At the LDA level, calcium-doped TiO2 anatase (1 Ca in place of titanium and 1 vacant oxygen site in 16 formula units) (lowest arrangement found, stress-free, space group Pm, the ideal anatase cell's axes a ≤ b) (remark: not checked against measurements; functionals give different space groups; includes local shifts around the defects) shows a mean polar off-centring of titanium along the a axis of 0.004 Å, a mean Ti polar displacement ⟨ub⟩ of 0.000 Å and an average c-axis polar displacement of titanium atoms of 0.000 Å. At the r2SCAN+rVV10 level, a (110) SrTiO3/CaTiO3 perovskite SL (1 and 1 cation planes in turn, stress-free, space group P42mc, pseudocubic axes a ≤ b) (remark: not checked against measurements; omits the quantum motion that keeps real SrTiO3 non-polar) shows a mean polar off-centring of titanium along the a axis of 0.000 Å, a mean Ti polar displacement ⟨ub⟩ of 0.000 Å and an average c-axis polar displacement of titanium atoms of 0.143 Å. At the r2SCAN+rVV10 level, perovskite-type SrTiO3 in which zirconium replaces 1 of the titanium atoms in 4 formula units ((001) film at +2% biaxial strain, space group P1, pseudocubic axes a ≤ b) (remark: not checked against measurements; for one orientation of the dopants; omits the quantum motion that keeps real SrTiO3 non-polar; includes local shifts around the defects) shows a mean polar off-centring of titanium along the a axis of 0.114 Å, a mean Ti polar displacement ⟨ub⟩ of 0.115 Å and an average c-axis polar displacement of titanium atoms of 0.048 Å. At the PBEsol level, rutile TiO2 ((110) film at +2% biaxial strain, space group Ima2, the ideal rutile cell's axes a ≤ b) (remark: not checked against measurements; functionals disagree on how polar it is; undoped rutile TiO2 comes out much too soft) shows a mean polar off-centring of titanium along the a axis of 0.000 Å, a mean Ti polar displacement ⟨ub⟩ of 0.000 Å and an average c-axis polar displacement of titanium atoms of 0.042 Å. At the r2SCAN+rVV10 level, rutile TiO2 with 1 Ti replaced by Mg and 1 oxygen vacancy in a supercell of 8 formula units (lowest arrangement found, (110) film at 0% biaxial strain, space group Cm, the ideal rutile cell's axes a ≤ b) (remark: not checked against measurements; for one orientation of the dopants; undoped rutile TiO2 comes out much too soft; includes local shifts around the defects) shows a mean polar off-centring of titanium along the a axis of 0.000 Å, a mean Ti polar displacement ⟨ub⟩ of 0.000 Å and an average c-axis polar displacement of titanium atoms of 0.090 Å. At the PBEsol level, rutile TiO2 with 2 Ti replaced by Y and 1 oxygen vacancy in a supercell of 8 formula units (lowest arrangement found, (110) film clamped to the lattice of SnO2, space group Imm2, the ideal rutile cell's axes a ≤ b) (remark: not checked against measurements; for one orientation of the dopants; undoped rutile TiO2 comes out much too soft; includes local shifts around the defects) shows a mean polar off-centring of titanium along the a axis of 0.082 Å, a mean Ti polar displacement ⟨ub⟩ of 0.082 Å, an average c-axis polar displacement of titanium atoms of 0.000 Å and an ionic polarization P_ion (nominal charges) of 11.6 μC cm⁻². At the r2SCAN+rVV10 level, rutile TiO2 with 2 Ti replaced by In and 1 by W in a supercell of 8 formula units (lowest arrangement found, stress-free, space group Imm2, the ideal rutile cell's axes a ≤ b) (remark: not checked against measurements; undoped rutile TiO2 comes out much too soft; includes local shifts around the defects) shows a mean polar off-centring of titanium along the a axis of 0.042 Å, a mean Ti polar displacement ⟨ub⟩ of 0.042 Å and an average c-axis polar displacement of titanium atoms of 0.000 Å. According to PBEsol, rutile-type TiO2 with 1 Hf substituted for Ti per 8 formula units ((110) film clamped to the lattice of IrO2, space group Imm2, the ideal rutile cell's axes a ≤ b) (remark: not checked against measurements; functionals give different space groups; for one orientation of the dopants; undoped rutile TiO2 comes out much too soft; includes local shifts around the defects) has a mean polar off-centring of titanium along the a axis of 0.000 Å, a mean Ti polar displacement ⟨ub⟩ of 0.000 Å and an average c-axis polar displacement of titanium atoms of 0.168 Å. At the r2SCAN+rVV10 level, rutile TiO2 with 2 Ti replaced by Al and 1 oxygen vacancy in a supercell of 16 formula units (lowest arrangement found, (110) film strained 50% of the way to the lattice of SnO2, space group Cm, the ideal rutile cell's axes a ≤ b) (remark: not checked against measurements; the rutile cell can't hold a distortion that may lower it; for one orientation of the dopants; undoped rutile TiO2 comes out much too soft; includes local shifts around the defects) shows a mean polar off-centring of titanium along the a axis of 0.036 Å, a mean Ti polar displacement ⟨ub⟩ of 0.036 Å and an average c-axis polar displacement of titanium atoms of 0.089 Å. At the PBEsol level, Sc-doped rutile TiO2 with 2 Sc replacing Ti and 2 interstitial Li per 8 formula units (lowest arrangement found, stress-free, space group C2, the ideal rutile cell's axes a ≤ b) (remark: not checked against measurements; undoped rutile TiO2 comes out much too soft; includes local shifts around the defects) shows a mean polar off-centring of titanium along the a axis of 0.000 Å, a mean Ti polar displacement ⟨ub⟩ of 0.000 Å and an average c-axis polar displacement of titanium atoms of 0.055 Å. At the PBEsol level, CaTiO3 (perovskite) with vacancy concentrations of 1/8 V_Ca and 1/8 V_O per formula unit (lowest arrangement found, stress-free, space group P1, pseudocubic axes a ≤ b ≤ c) (remark: not checked against measurements; functionals give different space groups; includes local shifts around the defects) shows a mean polar off-centring of titanium along the a axis of 0.036 Å, a mean Ti polar displacement ⟨ub⟩ of 0.113 Å and an average c-axis polar displacement of titanium atoms of 0.001 Å. According to LDA, Sr3Ti2O7 in the Ruddlesden-Popper structure with 4 substitutional Ca on the Sr sublattice per 2-formula-unit cell (lowest arrangement found, stress-free, space group Cmc21, the ideal Ruddlesden-Popper cell's axes a ≤ b) (remark: not checked against measurements; includes local shifts around the defects) has a mean polar off-centring of titanium along the a axis of 0.053 Å, a mean Ti polar displacement ⟨ub⟩ of 0.053 Å and an average c-axis polar displacement of titanium atoms of 0.000 Å. At the PBEsol level, rutile TiO2 with 2 Ti replaced by Sc and 1 oxygen vacancy in a supercell of 8 formula units (lowest arrangement found, (101) film clamped to the lattice of IrO2, space group P1, the ideal rutile cell's axes) (remark: not checked against measurements; undoped rutile TiO2 comes out much too soft; includes local shifts around the defects) shows a mean polar off-centring of titanium along the a axis of 0.052 Å, a mean Ti polar displacement ⟨ub⟩ of 0.050 Å, an average c-axis polar displacement of titanium atoms of 0.001 Å and an ionic polarization P_ion (nominal charges) of 7.6 μC cm⁻². According to PBEsol, a superlattice built from repeated rutile TiO2/ZrO2 (110) bilayers (1 and 3 cation planes in turn, stress-free, space group Pm, the ideal rutile cell's axes a ≤ b) (remark: not checked against measurements; undoped rutile TiO2 comes out much too soft) has a mean polar off-centring of titanium along the a axis of 0.124 Å, a mean Ti polar displacement ⟨ub⟩ of 0.124 Å and an average c-axis polar displacement of titanium atoms of 0.030 Å. At the LDA level, anatase-phase TiO2 in which 1 Al and 1 Ta replace Ti atoms in a cell of 16 formula units (lowest arrangement found, stress-free, space group Pmm2, the ideal anatase cell's axes a ≤ b) (remark: not checked against measurements; includes local shifts around the defects) shows a mean polar off-centring of titanium along the a axis of 0.000 Å, a mean Ti polar displacement ⟨ub⟩ of 0.000 Å, an average c-axis polar displacement of titanium atoms of 0.004 Å and an ionic polarization P_ion (nominal charges) of 0.6 μC cm⁻². According to r2SCAN+rVV10, perovskite-type SrTiO3 in which yttrium replaces 1 of the titanium atoms and fluorine replaces 1 of the oxygen atoms in 8 formula units (lowest arrangement found, stress-free, space group P1, pseudocubic axes a ≤ b ≤ c) (remark: not checked against measurements; omits the quantum motion that keeps real SrTiO3 non-polar; includes local shifts around the defects) has a mean polar off-centring of titanium along the a axis of 0.073 Å, a mean Ti polar displacement ⟨ub⟩ of 0.087 Å and an average c-axis polar displacement of titanium atoms of 0.085 Å. According to LDA, rutile TiO2 with 2 Ti replaced by Al and 1 oxygen vacancy in a supercell of 16 formula units (lowest arrangement found, (001) film clamped to the lattice of RuO2, space group Fmm2, the ideal rutile cell's axes a ≤ b) (remark: not checked against measurements; the rutile cell can't hold a distortion that may lower it; functionals disagree on whether it's polar; undoped rutile TiO2 comes out much too soft; includes local shifts around the defects) has a mean polar off-centring of titanium along the a axis of 0.030 Å, a mean Ti polar displacement ⟨ub⟩ of 0.030 Å and an average c-axis polar displacement of titanium atoms of 0.000 Å. According to r2SCAN+rVV10, rutile TiO2 with 2 Ti replaced by Y and 1 by W in a supercell of 8 formula units (lowest arrangement found, stress-free, space group Imm2, the ideal rutile cell's axes a ≤ b) (remark: not checked against measurements; undoped rutile TiO2 comes out much too soft; includes local shifts around the defects) has a mean polar off-centring of titanium along the a axis of 0.040 Å, a mean Ti polar displacement ⟨ub⟩ of 0.040 Å and an average c-axis polar displacement of titanium atoms of 0.000 Å. According to LDA, TiO2 (anatase, 8 f.u. cell, 4 Ce in place of Ti) (one quasi-random cell, stress-free, space group P21, the ideal anatase cell's axes a ≤ b) (remark: not checked against measurements; the anatase cell is probably only metastable; the anatase cell is partly reconstructed; functionals disagree on how polar it is; one mode may be slightly unstable; includes local shifts around the defects) has a mean polar off-centring of titanium along the a axis of 0.152 Å, a mean Ti polar displacement ⟨ub⟩ of 0.152 Å, an average c-axis polar displacement of titanium atoms of 0.000 Å and an ionic polarization P_ion (nominal charges) of 4.2 μC cm⁻². At the PBEsol level, the Ruddlesden-Popper phase Sr4Ti3O10 with 2 La-for-Sr and 2 Al-for-Ti substitutions per 2 formula units (lowest arrangement found, stress-free, space group P1, the ideal Ruddlesden-Popper cell's axes a ≤ b) (remark: not checked against measurements; functionals disagree on whether it's polar; includes local shifts around the defects) shows a mean polar off-centring of titanium along the a axis of 0.001 Å, a mean Ti polar displacement ⟨ub⟩ of 0.001 Å and an average c-axis polar displacement of titanium atoms of 0.015 Å. According to PBEsol, perovskite-type SrTiO3 in which cerium replaces 1 of the titanium atoms in 4 formula units (stress-free, space group P1, pseudocubic axes a ≤ b ≤ c) (remark: not checked against measurements; omits the quantum motion that keeps real SrTiO3 non-polar; includes local shifts around the defects) has a mean polar off-centring of titanium along the a axis of 0.087 Å, a mean Ti polar displacement ⟨ub⟩ of 0.081 Å and an average c-axis polar displacement of titanium atoms of 0.157 Å. At the PBEsol level, anatase-phase TiO2 in which 1 Mg and 2 Ta replace Ti atoms in a cell of 8 formula units (lowest arrangement found, stress-free, space group Cm, the ideal anatase cell's axes a ≤ b) (remark: not checked against measurements; includes local shifts around the defects) shows a mean polar off-centring of titanium along the a axis of 0.000 Å, a mean Ti polar displacement ⟨ub⟩ of 0.013 Å and an average c-axis polar displacement of titanium atoms of 0.028 Å. At the LDA level, perovskite SrTiO3 with 1 Hf for Ti in 4 formula units ((001) film clamped to the lattice of LaNiO3, space group P4, pseudocubic axes a ≤ b) (remark: not checked against measurements; for one orientation of the dopants; omits the quantum motion that keeps real SrTiO3 non-polar; includes local shifts around the defects) shows a mean polar off-centring of titanium along the a axis of 0.000 Å, a mean Ti polar displacement ⟨ub⟩ of 0.000 Å and an average c-axis polar displacement of titanium atoms of 0.119 Å. According to LDA, rutile TiO2 with 1 Al for Ti and 1 interstitial H in 8 formula units (lowest arrangement found, (110) film at 0% biaxial strain, space group P1, the ideal rutile cell's axes a ≤ b) (remark: not checked against measurements; undoped rutile TiO2 comes out much too soft; includes local shifts around the defects) has a mean polar off-centring of titanium along the a axis of 0.029 Å, a mean Ti polar displacement ⟨ub⟩ of 0.008 Å and an average c-axis polar displacement of titanium atoms of 0.046 Å. According to PBEsol, rutile TiO2 with 2 Ti replaced by Sc and 1 oxygen vacancy in a supercell of 8 formula units (lowest arrangement found, (101) film clamped to the lattice of SnO2, space group P1, the ideal rutile cell's axes) (remark: not checked against measurements; undoped rutile TiO2 comes out much too soft; includes local shifts around the defects) has a mean polar off-centring of titanium along the a axis of 0.067 Å, a mean Ti polar displacement ⟨ub⟩ of 0.065 Å, an average c-axis polar displacement of titanium atoms of 0.002 Å and an ionic polarization P_ion (nominal charges) of 8.1 μC cm⁻². According to PBEsol, rutile TiO2 with 1 Al for Ti and 1 V for Ti in 8 formula units (lowest arrangement found, stress-free, space group P1, the ideal rutile cell's axes a ≤ b) (remark: not checked against measurements; undoped rutile TiO2 comes out much too soft; includes local shifts around the defects) has a mean polar off-centring of titanium along the a axis of 0.014 Å, a mean Ti polar displacement ⟨ub⟩ of 0.018 Å and an average c-axis polar displacement of titanium atoms of 0.034 Å. According to r2SCAN+rVV10, perovskite-type CaTiO3 in which lanthanum replaces 2 of the calcium atoms and aluminum replaces 2 of the titanium atoms in 8 formula units (one quasi-random cell, stress-free, space group P1, pseudocubic axes a ≤ b ≤ c) (remark: not checked against measurements; the perovskite cell's tilts and polarity may come from its cation order; includes local shifts around the defects) has a mean polar off-centring of titanium along the a axis of 0.010 Å, a mean Ti polar displacement ⟨ub⟩ of 0.021 Å and an average c-axis polar displacement of titanium atoms of 0.032 Å. At the r2SCAN+rVV10 level, rutile-structured TiO2 with Sb-for-Ti and N-for-O substitutions (2 and 2, respectively, per 8-f.u. supercell) (lowest arrangement found, stress-free, space group Imm2, the ideal rutile cell's axes a ≤ b) (remark: not checked against measurements; functionals disagree on whether it's polar; undoped rutile TiO2 comes out much too soft; includes local shifts around the defects) shows a mean polar off-centring of titanium along the a axis of 0.000 Å, a mean Ti polar displacement ⟨ub⟩ of 0.000 Å and an average c-axis polar displacement of titanium atoms of 0.044 Å. At the PBEsol level, perovskite BaTiO3 with 2 Y for Ba and 1 Ba vacancy in 8 formula units (lowest arrangement found, stress-free, space group P4mm, pseudocubic axes a ≤ b ≤ c) (remark: not checked against measurements; functionals give different forms of the perovskite cell; includes local shifts around the defects) shows a mean polar off-centring of titanium along the a axis of 0.000 Å, a mean Ti polar displacement ⟨ub⟩ of 0.000 Å and an average c-axis polar displacement of titanium atoms of 0.313 Å. At the r2SCAN+rVV10 level, perovskite SrTiO3 with 1 Ce for Ti in 8 formula units (stress-free, space group R3, pseudocubic axes a ≤ b ≤ c) (remark: not checked against measurements; omits the quantum motion that keeps real SrTiO3 non-polar; includes local shifts around the defects) shows a mean polar off-centring of titanium along the a axis of 0.101 Å, a mean Ti polar displacement ⟨ub⟩ of 0.101 Å and an average c-axis polar displacement of titanium atoms of 0.101 Å. According to LDA, the RP-type layered perovskite Ba3Ti2O7 ((001) film at +2% biaxial strain, space group Fmm2, the ideal Ruddlesden-Popper cell's axes a ≤ b) (remark: not checked against measurements) has a mean polar off-centring of titanium along the a axis of 0.115 Å, a mean Ti polar displacement ⟨ub⟩ of 0.115 Å and an average c-axis polar displacement of titanium atoms of 0.000 Å. According to PBEsol, rutile TiO2 with 2 Ti replaced by Al and 1 oxygen vacancy in a supercell of 8 formula units (lowest arrangement found, (100) film at 0% biaxial strain, space group Cm, the ideal rutile cell's axes) (remark: not checked against measurements; undoped rutile TiO2 comes out much too soft; includes local shifts around the defects) has a mean polar off-centring of titanium along the a axis of 0.043 Å, a mean Ti polar displacement ⟨ub⟩ of 0.043 Å, an average c-axis polar displacement of titanium atoms of 0.045 Å and an ionic polarization P_ion (nominal charges) of 13.7 μC cm⁻².